Calculated properties

compound & symmetry & system & theory & remark & total magnetic moment per atom [μB/atom] \\
\hline
Mn$_6$NiBi$_2$ intermetallic & P$\bar{6}$2m, no. 189 & -2% equibiaxial strain in (10$\bar{1}$0) & HSE03 & - & 0.05 \\
Hf2MoS6 & R-3 & at 2 GPa & rev-vdW-DF2 & - & 0.15 \\
ErTiSi & P4/nmm & +2.4% biaxial strain in the (110) plane & DFT (PBEsol) & doubtful: the cells may be in different spin or electronic states, so their differences needn't come from the stated change & 0.93 \\
YMn3Ga9 & C2/m & -1.5% uniaxial strain along [001] & DFT (r2SCAN) & - & 0.66 \\
gadolinium silver selenide GdAgSe$_2$ & I4$_1$md, no. 109 & P = 1.5 GPa & DFT (r2SCAN) & - & 1.75 \\
RhSeSO$_8$ & Cm, no. 8 & - & B3LYP & - & 0.09 \\
Fe$_5$PtNi$_6$ intermetallic & Cmmm, no. 65 & - & DFT (r2SCAN) & - & 1.58 \\
SrRuTeO$_6$ & P312, no. 149 & -1.5% equibiaxial strain in (0001) & HISS & - & 0.22 \\
potassium iron selenide KFeSe$_2$ & C2/c, no. 15 & +1.5% equibiaxial strain in (001) & AM05 & - & 0.00 \\
Ni$_2$Co$_3$Cu$_3$Al$_2$ intermetallic & Pm, no. 6 & - & DFT (LDA) & - & 0.46 \\
EuAg$_2$GeSi & I4mm, no. 107 & - & PBEsol+SOC & - & 1.34 \\
Fe$_4$Co$_3$Ni intermetallic & I4/mmm, no. 139 & same cell size and shape as Fe$_4$Ir$_3$Ni & DFT (PBEsol) & - & 2.01 \\